Simulation summary

formula	system	theory	remark	direct multiphonon capture cross-section at 300 K (electron capture at charge +1) [cm²]
4H-silicon carbide	nearest-neighbor Cl_{C}–H_{i} pair, on the hexagonal site of C, net spin 1 μB at charge +1 and 0 μB at charge 0, in a metastable form at charge +1	r²SCAN + one-dimensional multiphonon theory with HSE06 coupling	depends on the cell's size; near or past the s-wave limit, so it only shows fast capture; depends on where the coupling is taken; such values missed their lab check badly, and real capture can be far faster	3e-13